When a Ga atom (neighbours O at 1.85, 1.91 and 1.96 Å; H at 1.54 Å; nearest metal Zn at 3.19 Å; 1.54 Å from the defect) at interstitial H (charge -1; as H on metal; nearest metals Ga at 1.5 Å, Ga at 3.6 Å, Ga at 3.6 Å and Zn at 3.9 Å) in InGaZnO4 in a low-density amorphous state at 4.75 g/cm³ is calculated with DFT-r2SCAN (remark: such values missed their lab check; a learned potential made the glass; usually not the lowest form at this charge), the ⁷¹Ga quadrupole coupling C_Q (eQV_zz/h) is -32.2 MHz and the η (EFG) is 0.35.